Simulation summary

[EAM (force field)] Pt3CuNi4 (space group Pmm2) (remark: without LO-TO splitting): highest zone-center phonon = 276 cm-1
[SevenNet-l3i5+D3(BJ) (machine-learned potential)] Ba3 Ga2 O6 (space group #139): bulk modulus = 99 GPa
[r²SCAN] Cl6 Ga1 Pd1 (space group #2): density of states within about 0.2 eV of the Fermi level = 0.633 states/eV per atom
[optB88-vdW] In3 La2 Se6 Y1 (space group #12) (remark: doubtful: it includes the strain energy of another functional's geometry): formation energy = -1.49 eV/atom